Formula  Symmetry  Case  Method  Defect formation energy [eV]
SnGe8Si3  #25  point defect V_Si^0 (site 2 of 3), 24-atom supercell, elemental reference states  optB88-vdW  2.37
LiAlSi  #216  point defect V_Al^0, 48-atom supercell, elemental reference states  DFT (PBEsol)  2.71